[r2SCAN ΔSCF] sapphire (Al₂O₃), Ga dopant on an Al site neighboring a Zn dopant on an Al site, charge -1, atom: Zn with 6 O at 1.94 to 2.19 Å, part of the defect (remark: such values missed their lab check, which had only other elements): core-level Zn 2p binding-energy shift (relative to Zn on Al's site at charge -1) = 0.00 eV, initial-state part of the Zn 2p shift (relative to Zn on Al's site at charge -1) = 0.00 eV, final-state (screening) part of the Zn 2p shift (relative to Zn on Al's site at charge -1) = 0.00 eV
[HSE06 ΔSCF on r2SCAN geometries] ZnSe, vacancy on the Zn sublattice neighboring interstitial H, charge -1, atom: Zn with 4 Se at 2.40 to 2.49 Å, 3.9 Å from the defect (remark: such values missed their lab check, which had only other elements): core-level Zn 2p binding-energy shift (relative to the perfect crystal) = -0.52 eV
[HSE06 ΔSCF on r2SCAN geometries] amorphous indium gallium zinc oxide with an atomic ratio of In:Ga:Zn = 1:3:6, Zn atom (neighbours O at 1.93, 1.98 and 2.00 Å; H at 1.62 Å; nearest metal Zn at 2.72 Å; 1.62 Å from the defect) at an O vacancy holding one H (charge -1; as H on metal; the missing O was bonded to 1 Ga and 3 Zn; nearest metals Zn at 1.9 Å, Zn at 2.0 Å, Ga at 2.1 Å, Zn at 2.7 Å and Ga at 2.8 Å) (remark: not checked against measurements; a learned potential made the glass; metals trap two of the electrons, and in HSE06 such forms are almost never as stable as charge +1; without the cell's charged background, about 0.2 eV higher per unit of positive charge): core-level Zn 2p binding-energy shift (relative to its element's mean in the defect-free film) = 0.11 eV
[LAK ΔSCF on r2SCAN geometries] amorphous InZnO_x (In/Zn = 1/3), Zn atom (neighbours O at 1.98, 2.00 and 2.03 Å; H at 1.59 Å; nearest metal Zn at 2.92 Å; 1.59 Å from the defect) at an O vacancy holding one H (charge -1; as H on metal; the missing O was bonded to 1 In and 3 Zn; nearest metals In at 1.7 Å, Zn at 1.9 Å, Zn at 2.0 Å, Zn at 2.2 Å and Zn at 3.1 Å) (remark: not checked against measurements; a learned potential made the glass; it may ionize in a larger cell; metals trap two of the electrons, and in HSE06 such forms are almost never as stable as charge +1; without the cell's charged background, about 0.2 eV higher per unit of positive charge): core-level Zn 2p binding-energy shift (relative to its element's mean in the defect-free film) = 0.16 eV
[r2SCAN ΔSCF] amorphous indium gallium zinc oxide with an atomic ratio of In:Ga:Zn = 1:3:2, nearest metal to an H on metal at interstitial H (charge -1) (remark: not checked against measurements; a learned potential made the glass; without the cell's charged background, about 0.2 eV higher per unit of positive charge; some sites aren't minima in HSE06; some sites include a lasting rearrangement of the glass; most sites probably have a lower form): core-level Zn 2p binding-energy shift (relative to its element's mean in the defect-free film, mean over 14 sites where that is Zn) = -0.04 eV, core-level Zn 2p binding-energy shift (relative to its element's mean in the defect-free film, lowest of 14 sites where that is Zn) = -0.42 eV, core-level Zn 2p binding-energy shift (relative to its element's mean in the defect-free film, highest of 14 sites where that is Zn) = 0.27 eV, core-level Zn 2p binding-energy shift (relative to its element's mean in the defect-free film, mean over the 11 sites where it's bonded to 3 O and 1 H) = 0.02 eV, core-level Zn 2p binding-energy shift (relative to its element's mean in the defect-free film, mean over the 3 sites where it's bonded to 4 O and 1 H) = -0.24 eV
[HSE06 ΔSCF on r2SCAN geometries] amorphous indium gallium zinc oxide with an atomic ratio of In:Ga:Zn = 1:2:1, Zn atom (neighbours O at 1.93, 1.95 and 1.96 Å; H at 1.68 Å; nearest metal Ga at 3.05 Å; 1.68 Å from the defect) at an O vacancy holding one H (charge -1; as H on metal; the missing O was bonded to 2 In, 1 Ga and 1 Zn; nearest metals Zn at 1.9 Å, In at 2.3 Å, In at 2.3 Å, Ga at 2.5 Å and In at 3.4 Å) (remark: not checked against measurements; a learned potential made the glass; it may ionize in a larger cell; metals trap two of the electrons, and in HSE06 such forms are almost never as stable as charge +1; without the cell's charged background, about 0.2 eV higher per unit of positive charge): core-level Zn 2p binding-energy shift (relative to its element's mean in the defect-free film) = -0.06 eV
[LAK ΔSCF on r2SCAN geometries] amorphous GaZnO_x (Ga/Zn = 1/1), Zn atom (neighbours O at 1.96, 2.00 and 2.02 Å; H at 1.65 Å; nearest metal Zn at 2.93 Å; 1.65 Å from the defect) at interstitial H (charge -1; as H on metal; nearest metals Zn at 1.7 Å, Zn at 1.7 Å, Zn at 3.2 Å, Ga at 3.3 Å and Ga at 3.3 Å) (remark: not checked against measurements; a learned potential made the glass; usually not the lowest form at this charge; without the cell's charged background, about 0.2 eV higher per unit of positive charge): core-level Zn 2p binding-energy shift (relative to its element's mean in the defect-free film) = 0.09 eV
[r2SCAN ΔSCF] amorphous In-Zn oxide (In:Zn = 1:1), Zn atom (neighbours O at 1.97, 1.98, 2.02 and 2.10 Å; nearest metal Zn at 2.95 Å; 2.08 Å from the defect) at an O vacancy (charge +2; the missing O was bonded to 2 In and 2 Zn; nearest metals Zn at 2.1 Å, In at 2.3 Å, Zn at 2.5 Å, In at 3.0 Å and In at 3.6 Å) (remark: not checked against measurements; a learned potential made the glass; includes a lasting rearrangement of the glass; without the cell's charged background, about 0.2 eV higher per unit of positive charge): core-level Zn 2p binding-energy shift (relative to its element's mean in the defect-free film) = 0.49 eV
[LAK ΔSCF on r2SCAN geometries] amorphous GaZnO_x (Ga/Zn = 1/5), Zn atom (neighbours O at 1.88, 1.89 and 1.94 Å; nearest metal Zn at 2.80 Å; 2.35 Å from the defect) at an O vacancy (charge +2; the missing O was bonded to 1 Ga and 3 Zn; nearest metals Zn at 1.8 Å, Zn at 2.1 Å, Zn at 2.3 Å, Ga at 2.5 Å and Zn at 3.2 Å) (remark: not checked against measurements; a learned potential made the glass; without the cell's charged background, about 0.2 eV higher per unit of positive charge): core-level Zn 2p binding-energy shift (relative to its element's mean in the defect-free film) = 0.92 eV